Within TPSS, rhombohedral osmium nickel fluoride OsNiF6 (R-3, no. 148) is found to have a magnetic moment of 0.50 μB/atom.

Within GGA-PBEsol, tetragonal As2GeMg (I-42d, no. 122) (+1.2% biaxial strain parallel to (100)) is found to have a harmonic average of the effective mass of holes over crystal directions of 0.129 m_0, a strain energy of 1.583 meV/atom and an average in-plane stress (tensile positive) of 0.870 GPa.

Within PET-OMat-S (machine-learned potential), monoclinic intermetallic Fe2CoMn3 (P2/m, no. 10) (at 12 GPa) is found to have a mean atomic volume of 10.0 Å³ per atom.

tetragonal intermetallic Zr2AgNi3In2 (P-4m2, no. 115) (-3% strain applied along the [001] axis) was studied in HSE, where its calculated Eg equals 0.00 eV.